DFT results

TiNi4Au in F-43m | r2SCAN-L | formation energy: -0.29 eV/atom
intermetallic Zr3RhGa5 in P-62m, no. 189 | vdW-DF-cx (remark: doubtful: it includes the strain energy of another functional's geometry) | formation energy: -0.72 eV/atom
intermetallic NiAu3In2 in P-3m1, no. 164 | DFT-PBEsol | formation energy: -0.07 eV/atom
ordered Sn0.25Si0.75O2 in P-4, no. 81 | DFT-PBEsol | formation energy: -2.45 eV/atom